* Ni5PdFeMn [P4/mmm, No. 123]: PW91 density of states within about 0.2 eV of the Fermi level 0.731 states/eV per atom, spin polarisation near the Fermi level -37.30 %, largest spin moment on one atom 3.238 μB
* InAlAsSb [P3m1]: r²SCAN energy of formation -0.4 eV per atom
* zinc-blende Si0.5Ge0.5: LDA shear modulus (Hill average) 57.25 GPa, Young's modulus (Hill average) 139.2 GPa, energy relative to the R-3m structure 0.76 meV/atom
* InAg5AsO6 [P312, No. 149]: MACE-MPA-0 (machine-learned potential) volume 14 Å³ per atom
* ordered ReSe0.5Te1.5 [P3m1, No. 156]: r2SCAN+rVV10 density of states within about 0.2 eV of the Fermi level 0.461 states/eV per atom, spin polarisation near the Fermi level 65.00 %, largest spin moment on one atom 1.026 μB
* ordered Cd0.125Hg0.125Zn0.75S [P3m1, No. 156]: Stillinger-Weber (force field) elastic constant C44 24.23 GPa, Poisson's ratio (Hill average) 0.344, longitudinal speed of sound in a polycrystal 5.037 km/s, transverse speed of sound in a polycrystal 2.459 km/s, elastic Debye temperature 298.1 K
* Sn2Ge2Se3Te [P4/mmm]: TASK calculated band gap 0.0 eV
* MnNa6O4 [P6_3mc, No. 186]: PBE (remark: doubtful: it includes the strain energy of another functional's geometry) energy of formation -1.3 eV per atom